DFT results

formula; space group; method; result
lithium orthotellurate (Li6TeO6); R-3; DFT (r2SCAN); "elastic stiffness constant C11 134 GPa; elastic stiffness constant C12 29.6 GPa; elastic stiffness constant C13 14.6 GPa; elastic stiffness constant C33 98.8 GPa; elastic stiffness constant C44 55.9 GPa; elastic stiffness constant C14 31.5 GPa"
scandium niobium silicide (ScNbSi2); P2/c; DFT (r2SCAN); "elastic stiffness constant C44 77.2 GPa; elastic stiffness constant C55 76.2 GPa; elastic stiffness constant C66 63.4 GPa; elastic stiffness constant C15 -4.5 GPa; elastic stiffness constant C25 -3.5 GPa; elastic stiffness constant C35 2.8 GPa"